crystal & case & theory & remark & length of the new O-Mg bond in the product [Å] \\
\hline
MgF$_2$ (110) surface & ligand transfer F* + Hacac → acac* + HF, which hands acac to a top Mg atom (originally bonded to 5 F), 1.58 nm² slab cell & r2SCAN+rVV10 & the product has a lower form & 1.91 \\
MgCl$_2$ (10$\bar{1}$4) surface & ligand transfer Cl* + Sn(acac)2 → acac* + SnCl(acac), which hands acac to a top Mg atom (originally bonded to 5 Cl), 1.56 nm² slab cell & r2SCAN+rVV10 & - & 1.97 \\